According to HSE06 on r2SCAN geometries, an In atom (bonded to 5 O; 3.70 Å from the defect) at an O vacancy holding one H (charge +1; as H on metal; the missing O was bonded to 3 In and 1 Ga; nearest metals Ga at 1.9 Å, In at 2.3 Å, In at 2.5 Å, In at 2.8 Å and In at 3.5 Å) in amorphous In-Ga-Zn-O (In:Ga:Zn = 10:1:1) (remark: such values missed their lab check, which had only other elements; a learned potential made the glass) has a ¹¹⁵In C_Q of 190 MHz.
According to LAK on r2SCAN geometries, an In atom (bonded to 5 O; 2.85 Å from the defect) at interstitial H (charge +1; as a hydroxyl; nearest metals In at 2.5 Å, In at 2.6 Å, In at 2.7 Å, In at 2.8 Å and Zn at 2.9 Å) in In-Zn-O in the amorphous phase (In:Zn at. ratio 5:1) (remark: such values missed their lab check, which had only other elements; a learned potential made the glass) has a ¹¹⁵In C_Q of 295 MHz.
At the DFT-r2SCAN level, an In atom (bonded to 5 O; 3.89 Å from the defect) at an O vacancy (charge 0; the missing O was bonded to 1 In, 1 Ga and 2 Zn; nearest metals In at 1.5 Å, Zn at 1.8 Å, Ga at 2.0 Å, Zn at 2.5 Å and Ga at 3.6 Å) in amorphous In-Ga-Zn-O (In:Ga:Zn = 1:3:2) (remark: such values missed their lab check, which had only other elements; a learned potential made the glass) shows a ¹¹⁵In C_Q of 222 MHz and an electric field gradient asymmetry parameter of 0.43.
At the DFT-r2SCAN level, an In atom (bonded to 5 O; 3.42 Å from the defect) at an O vacancy holding one H (charge -1; as H on metal; the missing O was bonded to 4 In; nearest metals In at 2.0 Å, In at 2.3 Å, In at 2.3 Å, In at 2.3 Å and In at 3.6 Å) in amorphous In-Ga oxide (In:Ga = 3:1) (remark: such values missed their lab check, which had only other elements; a learned potential made the glass; it may ionize in a larger cell; metals trap two of the electrons, and in HSE06 such forms are almost never as stable as charge +1) shows a ¹¹⁵In C_Q of 299 MHz and an electric field gradient asymmetry parameter of 0.57.